formula & case & theory & remark & base-10 logarithm of the uptake rate on W(110) relative to Si$_3$N$_4$ at 250 °C & base-10 logarithm of the uptake rate on W(110) relative to Si$_3$N$_4$ at 400 °C & base-10 logarithm of the uptake rate on W(110) relative to Si$_3$N$_4$ at 550 °C \\
\hline
bare W(110) versus amorphous Si$_3$N$_4$ with 4.3 NH$_2$ and 4.3 NH per nm² & initial uptake of SiH2I2 after the inhibitor (dimethylamino)trimethylsilane (100 Pa; a layer with a one-molecule gap in each cell wherever it stays), precursor at 10 Pa & transition-state theory on r²SCAN+rVV10 (no better than guessing on published processes) & this method missed its lab check on sticking probabilities; first steps on ideal surfaces, not a film's selectivity; one patch of a glass that a learned potential made; the slab has a lower form; this approach missed its lab check on selectivity; uptake on W(110) may be too high & 1.6 & 2.5 & 3.1 \\